Calculated properties

| Compound | Symmetry | Theory | E_mix (ref. W2O3I4 and W2O3Br4, both C2/m) [meV per atom] |
|---|---|---|---|
| W4O6I5Br3 | P1 | rev-vdW-DF2 | -3.226 |